Crystal	Symmetry	Case	Method	Volume [Å³ per atom]
B2 RuSi	-	-3.6% uniaxial strain along [111]	hybrid DFT (HSE06)	12
ScGaAl$_2$N$_4$	Pmm2, orthorhombic	-	optB88-vdW	12
InGa$_3$Sb$_2$As$_2$	R3m, rhombohedral	-	vdW-DF2	31
Pb$_2$InO$_3$F	P4/nmm, tetragonal	-	vdW-DF3-opt1	16
NbWRuCu	Pmm2, orthorhombic	-	r²SCAN+SOC	15
TiNb$_4$	R$\bar{3}$m, rhombohedral	-	DFT (LDA)	17
TaMo$_5$Pt$_2$	P$\bar{4}$m2, tetragonal	-	PET-OMat-S (machine-learned potential)	16
Sr$_3$Zn$_3$BiAs$_2$H$_3$	R3, rhombohedral	-	PET-OMAD-S (machine-learned potential)	19
Sc$_3$CoAl$_3$Sn$_2$	P$\bar{6}$2m, hexagonal	-	DFT (LDA)	18
Y$_3$Au$_2$In	P4/mmm, tetragonal	+2% biaxial strain in the (100) plane	r²SCAN+SOC	25
SnGeSe$_4$	C2, monoclinic	-	hybrid DFT (HSE06)	31
Eu$_2$NiPdZn$_2$Al$_4$	Amm2, orthorhombic	-	DFT (r2SCAN)	19